Calculations on an arsenic-on-sulfur substitution (AsS) (5-fold site) in AuLaS2 [Pbcm] (substituted fraction x = 1/16) with PBEsol+D3(BJ) (remark: doubtful: it includes the strain energy of another functional's geometry) yield an energy of substitution of 2.9 eV.

With vdW-DF, we obtain for a barium-on-potassium substitution (BaK) in AuKBr6 [P-1] (substituted fraction x = 1/4) (remark: doubtful: it includes the strain energy of another functional's geometry) an energy of substitution of -2.7 eV.

Calculations on a rhenium-on-zinc substitution (ReZn) in cubic spinel Ga2ZnO4 (substituted fraction x = 1/4) with PET-OMat-S (machine-learned potential) yield an energy of substitution of 6.2 eV.

With DFT-LDA, we obtain for a ruthenium-on-molybdenum substitution (RuMo) in MoP2 [Cmc21] (substituted fraction x = 1/12) (remark: doubtful: it includes the strain energy of another functional's geometry) an energy of substitution of 0.8 eV.

Calculations on Mn substituting for Ru in RuAl2 [Fddd] (1 in 16) with DFT (PBEsol) yield an energy of substitution of 1.7 eV.

Calculations on Hg substituting for In (site 1 of 3) in In6GaSb7 [C2/m] (1 in 18) with r2SCAN+D4 yield an energy of substitution of 0.4 eV.

With r2SCAN meta-GGA, we obtain for an indium-on-silicon substitution (InSi) in MgCa2Li4Si2N6 [C2/m] (substituted fraction x = 1/4) an energy of substitution of 6.2 eV.

Calculations on Bi substituting for Te (site 1 of 3) in Ta2Mo2Se5Te3 [P3m1] (1 in 9) with r2SCAN+rVV10 yield an energy of substitution of 1.4 eV.

With r2SCAN meta-GGA, we obtain for a phosphorus-on-nitrogen substitution (PN) (next to 2 In and 4 Sc) in In3Sc2YN6 [Pmmm] (substituted fraction x = 1/12) an energy of substitution of 2.2 eV.

Calculations on a cobalt-on-palladium substitution (CoPd) in delta-Al3Pd2 (substituted fraction x = 1/18) with SOGGA yield an energy of substitution of 0.8 eV.

Calculations on a chlorine-on-selenium substitution (ClSe) in AlInCdSe4 [I-4] (substituted fraction x = 1/20) with DFT-LDA (remark: doubtful: it includes the strain energy of another functional's geometry) yield an energy of substitution of 0.1 eV.

Calculations on a germanium-on-aluminum substitution (GeAl) (5-fold site) in Al6Pt4Ca [P-6m2] (substituted fraction x = 1/18) with DFT (PBEsol) yield an energy of substitution of 0.8 eV.